crystal; case; method; remark; result
atomic Cl adsorbed on Si-terminated NbSi2(10-12) precovered with 7.8 CH3 per nm²; 1.53 nm² cell; RPBE//rev-vdW-DF2; "the same calculation in rev-vdW-DF2 missed its lab check on clean surfaces; the surface itself rearranges; may include a further rebuilding of the surface"; "adsorption energy (negative if bound) -2.80 eV; change in adsorption energy from the clean surface (positive if weaker) 0.42 eV"
SiH3Cl on Si-terminated MnP-type RhSi(011) (cell axes b < a < c) pre-covered with 8.8 Cl/nm²; cell cross-section 1.58 nm^2; r2SCAN+rVV10//rev-vdW-DF2; the same calculation in rev-vdW-DF2 missed its lab check on clean surfaces; adsorption energy (negative if bound) -0.31 eV
hexafluoroacetylacetone (enol) adsorbed on hydroxylated wurtzite ZnO(0001), with 5.6 bridging OH per nm²; not dissociated, surface concentration 0.92E14 cm-2; ωB97M-V//r2SCAN+rVV10; "not checked against measurements; the slab has an unscreened polarization field; a bond of the surface opens"; adsorption energy (negative if bound) -2.63 eV
Ni(dmap)2 adsorbed on Al/Ni-terminated NiAl(110) precovered with 11.0 H per nm²; 1.64 nm² cell, dmap: 1-dimethylamino-2-propoxide; optB88-vdW//rev-vdW-DF2; the same calculation in rev-vdW-DF2 missed its lab check on clean surfaces; "adsorption energy (negative if bound) -2.32 eV; change in adsorption energy from the clean surface (positive if weaker) 0.02 eV"
HMe-amd adsorbed on Co/Si-terminated CoSi2(110); HMe-amd: N,N'-dimethylacetamidine; RPBE//rev-vdW-DF2; the same calculation in rev-vdW-DF2 missed its lab check; "adsorption energy (negative if bound) -0.50 eV; formation energy (against CH4(g), NH3(g) and H2(g)) 4.83 eV"
CH3CH2OH(ads) on Cl-precovered Ir(111) with an Cl areal density of 7.8 × 10^14 cm⁻²; cell cross-section 1.03 nm^2; rev-vdW-DF2; "this method missed its lab check on clean surfaces; the layer rearranges into a higher form than its reference, and a lower one may exist; the search may have missed a lower arrangement of the layer"; "adsorption energy (negative if bound) -0.69 eV; change in adsorption energy from the clean surface (positive if weaker) 0.10 eV"
TiCpCl3 adsorbed on Si/Ti-terminated C54-TiSi2(131) (axes a < b < c); -; rev-vdW-DF2; "this method missed its lab check; some starts fell apart, so it may be short-lived"; "adsorption energy (negative if bound) -2.83 eV; formation energy (against Ti(s), CH4(g), HCl(g) and H2(g)) -1.68 eV"
MoO2Cl2 on fluorinated anatase-phase TiO2(001) carrying 4.7 singly bonded terminal F per nm²; not dissociated, surface concentration 0.78E14 cm-2; RPBE-D3//r2SCAN+rVV10; "not checked against measurements; the real surface's reconstruction is left out"; adsorption energy (negative if bound) -0.86 eV
SiCl4 adsorbed on Si-terminated IrSi(011) (axes b < a < c) precovered with 2.5 CH2CHCH2 per nm²; cell cross-section 1.57 nm^2; optB88-vdW//rev-vdW-DF2; the same calculation in rev-vdW-DF2 missed its lab check on clean surfaces; "adsorption energy (negative if bound) -0.54 eV; change in adsorption energy from the clean surface (positive if weaker) 0.01 eV"
CH4 on the 2×1 Ge(100) surface, each dimer half SH- and half H-terminated, with the SH ends all on one side of the row; not dissociated, surface concentration 0.78E14 cm-2; RPBE-D3//r2SCAN+rVV10; not checked against measurements; adsorption energy (negative if bound) -0.14 eV
SiH3N(CH3)2 on the Ni/Si-terminated NiSi(010) surface (b < a < c setting); -; r2SCAN+rVV10//rev-vdW-DF2; "the same calculation in rev-vdW-DF2 missed its lab check; some starts fell apart, so it may be short-lived"; "adsorption energy (negative if bound) -2.05 eV; formation energy (against CH4(g), NH3(g), SiH4(g) and H2(g)) -0.19 eV"
GeCl4 adsorbed on the clean m-HfO2(-111) surface; not dissociated, surface concentration 0.76E14 cm-2; RPBE-D3//r2SCAN+rVV10; "not checked against measurements; at best metastable, as a reacted form is lower in r2SCAN+rVV10"; adsorption energy (negative if bound) -1.15 eV
CH3Br–MoSi2(110) adsorption system (tetragonal substrate, molybdenum/silicon surface termination); -; optB88-vdW//rev-vdW-DF2; the same calculation in rev-vdW-DF2 missed its lab check; "adsorption energy (negative if bound) -0.86 eV; formation energy (against CH4(g), HBr(g) and H2(g)) -0.13 eV"
F2 on C-type (bixbyite) In2O3(111) after fluorination to 3.4 bridging F per square nanometre; not dissociated, surface concentration 0.56E14 cm-2; ωB97M-V//r2SCAN+rVV10; "not checked against measurements; at best metastable, as a reacted form is lower in r2SCAN+rVV10"; adsorption energy (negative if bound) 0.38 eV
RhCl3 adsorbed on Rh(111) precovered with 7.0 CH3 per nm²; 1.01 nm² cell; r2SCAN+rVV10//rev-vdW-DF2; "the same calculation in rev-vdW-DF2 missed its lab check on clean surfaces; the slab's lower magnetic state isn't used"; adsorption energy (negative if bound) -3.86 eV
SiH3CH3_ad on the Si termination of tetragonal WSi2(112) already bearing O adatoms at an areal density of 12.9 nm⁻²; cell cross-section 1.24 nm^2; RPBE//rev-vdW-DF2; "the same calculation in rev-vdW-DF2 missed its lab check on clean surfaces; the surface itself rearranges; may include a further rebuilding of the surface"; adsorption energy (negative if bound) 0.04 eV
MoO2F2(ads) on F-precovered Mo(110) with an F areal density of 10.7 × 10^14 cm⁻²; cell cross-section 1.12 nm^2; r2SCAN+rVV10//rev-vdW-DF2; "the same calculation in rev-vdW-DF2 missed its lab check on clean surfaces; the layer rearranges into a higher form than its reference, and a lower one may exist; the layer has a lower arrangement that the search missed"; adsorption energy (negative if bound) -3.63 eV
CF2/m-ZrO2(-111), hydroxylated (terminal OH: 2.3 nm⁻², bridging OH: 2.3 nm⁻², H2O: 2.3 nm⁻²); not dissociated, surface concentration 0.75E14 cm-2; rev-vdW-DF2//r2SCAN+rVV10; "not checked against measurements; at best metastable, as a reacted form is lower in r2SCAN+rVV10; a bond of the surface opens"; adsorption energy (negative if bound) -1.62 eV
SiMe2Cl2 adsorbed on Si(111), with one H on each top Si atom; not dissociated, surface concentration 0.87E14 cm-2; rev-vdW-DF2//r2SCAN+rVV10; not checked against measurements; adsorption energy (negative if bound) -0.29 eV
Hf(NEtMe)4 adsorbed on GaN(0001), with NH2 on three in four of the top Ga atoms and NH3 on the rest; not dissociated, surface concentration 0.95E14 cm-2; r2SCAN+rVV10; "not checked against measurements; the slab has an unscreened polarization field"; adsorption energy (negative if bound) -0.93 eV
RuH2(PF3)4 adsorbate on the Al termination of RuAl(100) with an existing C2H5 adlayer (4.3 C2H5 nm⁻²); cell cross-section 1.61 nm^2; rev-vdW-DF2; "this method missed its lab check on clean surfaces; an adsorbed state may be short-lived; only a state on top of the layer, and a chemisorbed one may have been missed"; adsorption energy (negative if bound) -0.50 eV
SiH2I2 adsorbate on the Si termination of TaSi2(10-12) with an existing CH3O adlayer (7.9 CH3O nm⁻²); cell cross-section 1.53 nm^2; rev-vdW-DF2; "this method missed its lab check on clean surfaces; the surface itself rearranges; the layer rearranges into a lower form than its reference; an adsorbed state may be short-lived; it may split as it lands; the layer has a lower arrangement that the search missed; the search may have missed a lower arrangement of the layer; may include a further rebuilding of the surface"; adsorption energy (negative if bound) -0.39 eV
SiH3(NMe2) adsorbed on bare monoclinic WO3(001); coverage 0.92 per nm², intact; HSE06-D3//r2SCAN+rVV10; "not checked against measurements; at best metastable, as a reacted form is lower in r2SCAN+rVV10"; adsorption energy (negative if bound) -1.03 eV
HfCp2Cl2 adsorbed on Hf/N-terminated HfN(100); -; RPBE//rev-vdW-DF2; the same calculation in rev-vdW-DF2 missed its lab check; "adsorption energy (negative if bound) -0.60 eV; formation energy (against Hf(s), CH4(g), HCl(g) and H2(g)) 7.87 eV"